Task: estimate the r2SCAN result for Cs3V5O14 [P31m].
Answer: K/μ 1.96, vl 4.28 km/s, transverse sound velocity 2.36 km/s, average speed of sound 2.63 km/s, θD 302 K and minimum phonon thermal conductivity 0.75 W m⁻¹ K⁻¹

Task: estimate the r2SCAN result for zirconium molybdate phosphate [Pbcn].
Answer: magnitude of CQ(Mo) 0.752 MHz, highest-frequency Mo NQR line 0.218 MHz, electric field gradient Vzz at P 0.40 ×10²¹ V/m² and EFG asymmetry (P) 0.91

Task: estimate the r2SCAN+rVV10 result for MgAl2Te4 [I-4].
Answer: electron effective mass mn* (density of states) 1.3 m₀, conduction band effective density of states Nc at 300 K 3.8e+19 per cm³, splitting between the lowest and second-lowest conduction bands 0.03 eV, effective hole mass 0.99 m₀, mh* (DOS) 4.9 m₀ and effective density of states at the valence band edge at 300 K 2.7e+20 per cm³

Q: What does r2SCAN give for Cu3Pt3S8 [R-3m]?
A: The volume is 18 Å³/atom.